Computed values

According to DFT-LDA, Au₂MnRhS₄ (P2) (1 + 1 superlattice) has a density of states within about 0.4 eV of the Fermi level of 0.418 states/eV per atom, a spin polarisation near the Fermi level of -67.17 % and a largest spin moment on one atom of 1.916 μB.

According to HSE06 hybrid DFT, BaCuO₃Sr (Pmmm) (1 + 1 superlattice) has a density of states within about 0.4 eV of the Fermi level of 0.106 states/eV per atom and a spin polarisation near the Fermi level of 25.28 %.